Calculated properties

Compound & Symmetry & Case & Theory & Remark & Result \\
\hline
HMnCl3 & - & substitutional copper impurity at the manganese site (Cu_Mn) in a sheet, 1/6 substitution & r2SCAN & not the ground state; doubtful & E_vac − E_VBM 6.44 eV \\
Nb5Ga4 & P6_3/mcm & substitutional lithium impurity at the gallium site (Li_Ga) (9-fold site), 1/16 substitution & r²SCAN+SOC & doubtful: it includes the strain energy of another functional's geometry & substitutional energy 2.37 eV \\